First-principles data

We ran r2SCAN on NaLiSe (space group Pnma, No. 62) and found that its r2SCAN-calculated ε_inf is 4.15.
When Mg3WO6 (space group P21/c, No. 14) is calculated with r2SCAN, the r2SCAN-calculated ε_inf is 4.11.